Simulation summary

We ran PET-OMat-S (machine-learned potential) on V2PdAg (P4/mmm) and found that its volume is 14.8 Å³ per atom.
We ran TM on TiTaNbCo (F-43m) and found that its volume is 15.2 Å³ per atom.
We ran DFT (r2SCAN) on Cu2MnS3SeSi (Cm) (under an applied pressure of 5 GPa) and found that its volume is 18.1 Å³ per atom.
When W3Mo5 (Imm2) is calculated with DFT-PBEsol, the volume is 15.5 Å³ per atom.
When Cr3NbHf2N6 (P3m1) (at 2.5 GPa) is calculated with DFT-PBEsol, the volume is 9.7 Å³ per atom.
When Cd2Hg2S3Te (Pmmm) is calculated with DFT-PBEsol, the volume is 21.9 Å³ per atom.
We ran MACE-MPA-0 (machine-learned potential) on CoPdPt2Sc4 (R-3m) and found that its volume is 17.2 Å³ per atom.
We ran DFT (r2SCAN) on Pb6Se5 (C2/m) and found that its volume is 30.6 Å³ per atom.
We ran DFT (r2SCAN) on CoPdSn2 (P-3m1) and found that its volume is 18.4 Å³ per atom.
We ran rMS-RPBEl on PtPd2Ga (P4/mmm) and found that its volume is 14.6 Å³ per atom.
We ran r²SCAN+D3(BJ) on Ti2PtSe6 (C2/m) (at 3 GPa) and found that its volume is 20.9 Å³ per atom.
We ran DFT (LDA) on AgCu3Zn4 (P4/mmm) (+0.75% strain applied along the [001] axis) and found that its volume is 12.5 Å³ per atom.
When GaPRh5 (P4/mmm) is calculated with optB88-vdW, the volume is 14.3 Å³ per atom.
When ScAlSb2 (P63mc) is calculated with r²SCAN+D3(BJ), the volume is 27.7 Å³ per atom.
When Au4Ca5Cd (P4/mmm) is calculated with SevenNet-0 (machine-learned potential), the volume is 25.2 Å³ per atom.
When C3Ge12Si (R3m) is calculated with GFN1-xTB (tight binding), the volume is 19.6 Å³ per atom.
When Fe3Ni6PdPt2 (Pmm2) (under an applied pressure of 7.5 GPa) is calculated with SevenNet-0 (machine-learned potential), the volume is 11.7 Å³ per atom.
We ran DFT-PBEsol on Te4Ti3 (C2/m) and found that its volume is 22.8 Å³ per atom.
When PbSn3 (I-42d) is calculated with DFT (r2SCAN), the volume is 29.0 Å³ per atom.
When La2STe (R-3m) is calculated with DFT-PBEsol, the volume is 28.3 Å³ per atom.
When Ag6Au2In3Pd (P3m1) is calculated with DFT-PBEsol, the volume is 17.7 Å³ per atom.
We ran SG4 on Au7Ca2LuP3 (I-4m2) and found that its volume is 19.2 Å³ per atom.
We ran DFT-PBEsol on AuBa4Pt2Zn (P-6m2) (+2.4% biaxial strain parallel to (11-20)) and found that its volume is 38.3 Å³ per atom.
We ran DFT (r2SCAN) on Co2Al3 (I4/mmm) (at 1.5 GPa) and found that its volume is 12.0 Å³ per atom.
When CdF8H4Zn (F222) is calculated with DFT-PBEsol, the volume is 9.4 Å³ per atom.
When LiO6Ti2Y (R3) (+0.5% strain applied along the [11-20] axis) is calculated with PET-MAD-S 1.6 (machine-learned potential), the volume is 10.9 Å³ per atom.
When MoS2Se2W (P-6m2) is calculated with r²SCAN+rVV10, the volume is 19.3 Å³ per atom.
When AsGa2In2P3 (Pm) is calculated with DFT (r2SCAN), the volume is 23.6 Å³ per atom.
We ran GAM on NiPt2Si2 (P3m1) and found that its volume is 15.6 Å³ per atom.
We ran DFT (LDA) on C12H8Br2AgN4 (P-1) and found that its volume is 11.1 Å³ per atom.
When C14H4Br6N4 (P-1) is calculated with r²SCAN+D3(BJ)-ATM+SOC, the volume is 15.3 Å³ per atom.
When CoRuTa2 (P4/mmm) (under an applied pressure of 8 GPa) is calculated with DFT-PBEsol, the volume is 14.3 Å³ per atom.